Simulation summary

Crystal	System	Theory	Remark	Result
elementary step Ru(CO)₅* + O* ⟶ Ru(CO)₄* + CO₂* on O-precovered Ru(0001) at 5.0 O per nm²	in-plane cell area 1.59 nm²	harmonic transition-state theory on optB88-vdW//rev-vdW-DF2	the same calculation in rev-vdW-DF2 missed its lab check on clean surfaces' barriers; a ligand is bound by another atom than usual; an adsorbed state may be short-lived; the barrier may be far too high, as the path may not begin at the reactant's lowest pose; may be too fast, as any rise to the separated fragments isn't counted	log10 of the forward rate constant in s⁻¹ at 200 °C, per site at unit coverages -9.9; log10 of the forward rate constant in s⁻¹ at 300 °C, per site at unit coverages -5.7; log10 of the forward rate constant in s⁻¹ at 400 °C, per site at unit coverages -2.8
a-InGaZnO (In:Ga:Zn = 10:1:1)	O atom (bonded to 3 In; 2.11 Å from the defect) at an O vacancy (charge +2; the missing O was bonded to 2 In and 1 Zn; nearest metals Zn at 1.7 Å, In at 2.5 Å, In at 2.6 Å, In at 3.4 Å and In at 3.5 Å)	LAK on r2SCAN geometries	such values missed their lab check; a learned potential made the glass	oxygen-17 quadrupolar coupling C_Q -3.04 MHz